Within r2SCAN, tetragonal TaCu5Al4 (P4/mmm, no. 123) is found to have a lowest optical phonon at the zone centre (negative if imaginary) of 72.05 cm⁻¹.